PET-MAD-S 1.6 (machine-learned potential) run on L12 Cu3Au, (111) facet, 8.6 Å slab finished: surface energy σ = 1.34 J m-2
GGA-PBE run on TiTaWMo (Cmm2), (010) surface, 6.8 Å film finished: DOS near EF (about ±0.2 eV) = 1.228 states/eV per atom
GGA-PBEsol run on copper (Cu), (111) facet, 16.4 Å slab finished: surface energy σ = 1.58 J m-2; vs expt.: Cu (Fm-3m): mean surface energy 1.72 J/m² (at melting point)
GGA-PBE run on orthorhombic Al5PAs3Sb (Imm2, No. 44), neutral As vacancy (site 2 of 3), supercell size: 30 atoms (remark: doubtful: the moment doesn't fit the electron count, so bands are partly filled on this k-mesh) finished: total spin moment per cell = 0.500 μB, maximum spin magnetic moment on a single atom = 0.019 μB